Pt₆Ni₂Al, (001) surface slab, with a thickness of about 8 Å, orientation given in the ordered crystal's own axes by DFT (r2SCAN) → calculated bandgap energy 0.00 eV
Pb₄Sn₄Se₂Te₃S₃ (C2/m, #12) by DFT (LDA) → calculated bandgap energy 0.00 eV
Li2HCl (R-3m), (11-20) surface, 15.0 Å film by HSE06@PBE → calculated bandgap energy 4.69 eV
MgLaRhSi₂ (I-4m2, #119), (100) surface plane, 8.2-Å-thick slab by r2SCAN+SOC → calculated bandgap energy 0.00 eV
Pb₆S₅Se (C2/m, #12) by hybrid DFT (HSE06) → calculated bandgap energy 0.87 eV
RaPbTeO₆ (P312, #149), (11-20) surface plane, 8.3-Å-thick slab by hybrid DFT (HSE06) → calculated bandgap energy 3.12 eV
ZrAuGa, (11-20) film, about 9 Å thick, with Cu for the outermost Au by HSEsol → calculated bandgap energy 0.00 eV
Pd₃Cu₂ (P4/mmm, #123), (101) surface plane, 10.8-Å-thick slab by optB88-vdW → calculated bandgap energy 0.00 eV
Cs₃AgF₄ (Immm, #71), (100) surface plane, 8.1-Å-thick slab by hybrid DFT (HSE06) → calculated bandgap energy 3.50 eV
SrAg₂Te₂ (I4/mmm, #139), (100) surface plane, 8.4-Å-thick slab by HISS → calculated bandgap energy 1.23 eV
In₄SiCS₂ (I-42m, #121) by hybrid DFT (HSE06) → calculated bandgap energy 1.22 eV
BaMgO₂ (P3₁21, #152) by DFT (LDA) → calculated bandgap energy 3.26 eV